Computed values

PdNiSi2 [P21/m], (001) face, thickness t = 5.9 Å; DFT-PBEsol (remark: doubtful: it includes the strain energy of another functional's geometry); surface energy 2.03 J/m^2
LaSi2TaO8 [I-4m2], (100) face, thickness t = 6.9 Å; DFT-PBE (remark: doubtful: it includes the strain energy of another functional's geometry); surface energy 0.39 J/m^2
ordered Mg0.25Hg0.25Zn0.5O [P3m1], (11-20) face, thickness t = 5.0 Å; MACE-MPA-0 (machine-learned potential); surface energy 0.72 J/m^2
Mo3Al [Immm], (010) face, thickness t = 4.4 Å; EAM (force field); surface energy 1.62 J/m^2
hcp Cd, (10-10) face, thickness t = 10.2 Å; RPBE+D3 (remark: doubtful: it includes the strain energy of another functional's geometry); surface energy 0.49 J/m^2 [lab value: Cd (phase not stated): mean surface energy = 0.675 J/m² (563 to 573 K)]
GaAl2P2N [Imm2], (100) face, thickness t = 7.2 Å; PET-OMAD-S (machine-learned potential); surface energy 0.97 J/m^2
MgZnO2 [P3m1], (11-20) surface, 9.8 Å film; WC (remark: doubtful: it includes the strain energy of another functional's geometry); surface energy 1.21 J/m^2
Na [P63/mmc], (0001) face, thickness t = 12.4 Å; DFT-PBEsol; surface energy 0.23 J/m^2 [lab value: Na (bcc, Im-3m): mean surface energy = 0.273 J/m² (polycrystal, ultrasonic measurement)]
ScInN2 [P4/mmm], (110) surface, 9.1 Å film; r2SCAN+rVV10; surface energy 1.33 J/m^2
gamma-TiAl, (110) face, thickness t = 10.0 Å; DFT-PBE; surface energy 1.62 J/m^2
AlSb [F-43m], (110) surface, 4.4 Å film; DFT (LDA); surface energy 0.61 J/m^2
Ga3P2Sb [P3m1], (11-20) face, thickness t = 8.0 Å; PET-MAD-S 1.6 (machine-learned potential); surface energy 0.62 J/m^2